First-principles data

SrCaAl in P4/nmm; DFT-HSE06; formation energy: -0.09 eV/atom